First-principles data

Sr3In3Al (space group Imm2)
functional: r2SCAN+rVV10
bulk modulus B_0: 31 GPa

YZr5N6 (space group C2/m)
functional: r²SCAN
bulk modulus B_0: 246 GPa